Calculated properties

Within TASK, SrCd4 (I4/mmm) (on the lattice of SrIn4) is found to have a density of states N(E) averaged over approximately E_F ± 0.2 eV of 0.513 states/eV per atom.
Within r²SCAN, the lanthanum platinum magnesium nitride La2PtMgN (P4/mmm) is found to have an average volume per atom of 21.5 Å³/atom.
Within GGA-PBEsol, the nickel zinc nitride Ni6Zn2N (Fm-3m) is found to have a room-temperature resistivity of 33.5 uOhm cm.
the rubidium mercury aluminum fluoride RbHgAlF6 (P312) was studied in r²SCAN, where its E_f equals -2.94 eV per atom.